Computed values

ordered CuGaSe1.5S0.5 (C2) was studied in B3LYP (remark: doubtful: it includes the strain energy of another functional's geometry), where its E_mix (ref. CuGaSe2 and CuGaS2, both I-42d) equals 5.275 meV/atom.